| compound | symmetry | method | result |
|---|---|---|---|
| Ru3AlSb4 | P2/m | r²SCAN+rVV10 | E_form -0.30 eV/atom |
| TiPt₂O₆ | No. 65 | hybrid DFT (HSE06) | theoretical minimum direct energy gap 1.00 eV; theoretical E_gap with SO coupling 1.08 eV; mass per unit volume 9.31 g cm⁻³; formation energy ΔEcp relative to the most competing phases 23 meV/atom |
| zinc-blende mercuric oxide | - | r²SCAN+rVV10 | net magnetic moment μ 0.00 μ_B/atom |
| YZr2Se | P4/nmm | DFT (r2SCAN) | E_form -0.90 eV/atom |
| Co₆Ta₆Si | No. 8 | DFT (r2SCAN) | mean atomic volume 13.6 A^3/atom |
| Co₂LiGe | No. 225 | DFT (r2SCAN) | shear modulus μ 105 GPa; Young modulus 248 GPa |
| TaMn₂Ba₄SbO₁₁F | No. 109 | DFT (r2SCAN) | K0 141 GPa |
| ZnAu₆Mn | No. 64 | DFT (r2SCAN) | mean atomic volume 16.8 A^3/atom |